First-principles data

- the reaction Si3H8* → SiH3SiHSiH3* + H* on Si-terminated tetragonal MoSi2(112) precovered with 16.9 Si per nm², 1.24 nm² cell: rev-vdW-DF2 (remark: this method missed its lab check on clean surfaces' barriers; the surface itself rearranges; the layer rearranges into a lower form than its reference; the layer has a lower arrangement that the search missed; counts from the reactant's rearranged layer) activation energy from the adsorbed reactant 0.37 eV, ETS − E(separately adsorbed products) 1.75 eV
- elementary step cyclo[C(CHC)CHCHCHCH]* → cyclo[C(CHC)CCHCHCH]* + H* on the Ru(0001) surface: RPBE//rev-vdW-DF2 activation energy from the adsorbed reactant 1.31 eV
- reaction Ir(hfac)(CO)2* → Ir(hfac)(CO)* + CO* on Ir(111), hfac: hexafluoroacetylacetonate: optB88-vdW//rev-vdW-DF2 (remark: the same calculation in rev-vdW-DF2 missed its lab check) activation energy from the adsorbed reactant 0.30 eV, ETS relative to the gas-phase reactant -2.54 eV
- bond-breaking step that turns adsorbed HN(CH₃)₂ into adsorbed N(CH₃)₂ plus hydrogen adatom on Al/Ni-terminated NiAl(110): rev-vdW-DF2 (remark: this method missed its lab check) activation energy from the adsorbed reactant 1.04 eV, ETS relative to the gas-phase reactant -0.07 eV
- elementary step *SiCl₂I₂ → *SiCl₂I + *I on the Si/Ti-terminated (131) facet of TiSi₂ (C54 structure, a < b < c): optB88-vdW//rev-vdW-DF2 (remark: the same calculation in rev-vdW-DF2 missed its lab check; an adsorbate has partly split; it probably has a faster way to split) activation energy from the adsorbed reactant 0.00 eV
- dissociation step *CH₃C(C)CH → *CH₃CC + *CH on the (110) facet of Mo: rev-vdW-DF2 (remark: this method missed its lab check) activation energy from the adsorbed reactant 0.49 eV
- the reaction AlH(CH3CH(CH3)O)* → AlH* + CH3CH(CH3)O* on Al-terminated γ-TiAl(110): rev-vdW-DF2 (remark: this method missed its lab check) activation energy from the adsorbed reactant 0.52 eV
- reaction H2* → 2 H* on Si-terminated TiSi(210) (axes b < c < a): RPBE//rev-vdW-DF2 activation energy from the adsorbed reactant 0.71 eV, ETS relative to the gas-phase reactant 0.54 eV
- bond-breaking step that turns adsorbed CH₃N into adsorbed CH₂N plus hydrogen adatom on Al/Sc-terminated Al₃Sc(111): RPBE//rev-vdW-DF2 activation energy from the adsorbed reactant 1.02 eV
- dissociation of adsorbed Al(CH₃CH(CH₂)CH₃)F into adsorbed Al(CH₃CH(CH₂)CH₃) and adsorbed F on the Al-terminated Al₃Ta(110) surface: r2SCAN+rVV10//rev-vdW-DF2 (remark: the same calculation in rev-vdW-DF2 missed its lab check; the top lies below the separated reactants or products) activation energy from the adsorbed reactant 0.68 eV
- the reaction SiCl3CH3* → SiCl2CH3* + Cl* on Si-terminated NiSi2(111): rev-vdW-DF2 (remark: this method missed its lab check) activation energy from the adsorbed reactant 0.65 eV, ETS relative to the gas-phase reactant 0.24 eV
- the reaction PF3* → PF2* + F* on Rh(211): optB88-vdW//rev-vdW-DF2 (remark: the same calculation in rev-vdW-DF2 missed its lab check) activation energy from the adsorbed reactant 0.68 eV, ETS relative to the gas-phase reactant -1.17 eV